Computed values

PBEsol ΔSCF on r2SCAN geometries predicts that a Mg dopant on a Ga site neighboring a H interstitial defect in cubic gallium monophosphide (charge 0, atom: P with 3 Ga at 2.32 to 2.34 Å and 1 Mg at 2.39 Å, 2.4 Å from the defect) (remark: such values missed their lab check, which had only other elements; one k-point can split like atoms by about 0.3 eV) has a P 2p core-level shift relative to the perfect crystal of -0.45 eV.